First-principles data

N11 O7 Sc1 Ti4 Zn12 Zr1 (space group Pm, no. 6) by HSE06 => volume 12.0 Å³/atom
C8 Cs3 (space group R-3m, no. 166) by r²SCAN+rVV10 => volume 29.6 Å³/atom